Within HSE06, near-interface Ga_Si in an a-SiO2/a-InGaZnO4 stack (0.3 Å into the amorphous SiO2 from interface 2, at a site bonded to 4 O) (remark: one site in one model; this method missed its lab check) is found to have a (0/-1) charge transition level above the a-InGaZnO4 VBM of 0.87 eV, a (0/-1) charge transition level below the CBM of amorphous InGaZnO4 of 1.75 eV, a (0/-1) charge transition level above the a-SiO2 VBM of 2.01 eV and a (0/-1) charge transition level below the CBM of amorphous SiO2 of 5.46 eV.